| Compound | System | Functional | Remark | Calculated gap of the thin slab with its surface states (before the step) [eV] | Calculated gap of the thin slab with its surface states (after the step, with any gaseous product gone) [eV] |
|---|---|---|---|---|---|
| a-SiO₂ (1.4 free OH nm⁻²) | etch step (*O)SiF3 + HF(g) + NH3(g) → *OH + NH3(g) + SiF4(g) (HF breaking the last Si-O back bond, with NH3 as the proton's relay; once the site has reacted with 2 HF), reacting Si initially has nearest neighbors F at 1.56, 1.57 and 1.58 Å and O at 1.59 Å and loses its bond to the one at 1.59 Å, 1.45 nm² cell | r2SCAN+rVV10 | one patch of a glass that a learned potential made; one site of one small amorphous model; the surface is metastable, as it has a lower form | 5.92 | 5.94 |